## NbSiC2 in Pmn21, (100) surface, 9.5 Å film
HISS results
workfunction: 4.2 eV

## monoclinic Hf$_2$NiP in No. 11, (010) slab, 7.1 Å thin film
r²SCAN results
workfunction: 3.8 eV

## orthorhombic YIrSn in No. 62, (001) slab, 15.9 Å thin film
PBEsol results
workfunction: 3.4 eV

## orthorhombic SrMg$_2$Au in No. 63, (110) slab, 4.1 Å thin film
BEEF-vdW results
workfunction: 3.2 eV

## orthorhombic Ti$_2$Ni$_3$ in No. 63, (001) slab, 8.5 Å thin film
HSE06 results
workfunction: 4.2 eV

## tetragonal Fe$_5$Co$_3$ in No. 139, (100) slab, 9.9 Å thin film
HISS results
remark: doubtful: the cells may be in different spin or electronic states, so their differences needn't come from the stated change
workfunction: 4.4 eV

## tetragonal Ti$_8$Nb in No. 139, (110) slab, 12.3 Å thin film
PBEsol results
workfunction: 4.3 eV

## tetragonal HfVGa in No. 129, (100) slab, 7.4 Å thin film
PBEsol results
workfunction: 4.0 eV

## orthorhombic K$_2$PdTe$_2$ in No. 71, (100) slab, 12.0 Å thin film
HSE06 results
remark: doubtful
workfunction: 3.4 eV

## Hf4C3 in R-3m, (11-20) surface, 6.5 Å film
r²SCAN results
workfunction: 3.2 eV

## tetragonal Hf$_2$ZrNbN$_4$ in No. 119, (100) slab, 4.5 Å thin film
r²SCAN results
remark: doubtful
workfunction: 2.6 eV

## trigonal NiAuSnSb in No. 156, (11$\bar{2}$0) slab, 6.2 Å thin film
OFR2 results
workfunction: 4.6 eV

## HfAgCuIn in F-43m, (110) surface, 11.5 Å film
r2SCAN+SOC results
workfunction: 4.5 eV

## Sc2SnN in P63/mmc, (11-20) surface, 8.2 Å film
PBEsol results
workfunction: 3.3 eV

## CsMo3Te3, (10-10) film, about 9 Å thick, with Rb for the outermost Cs
HLE17 results
workfunction: 4.1 eV

## cubic Ca$_6$Mg$_2$O in No. 225, (111) slab, 17.5 Å thin film
r²SCAN results
workfunction: 3.4 eV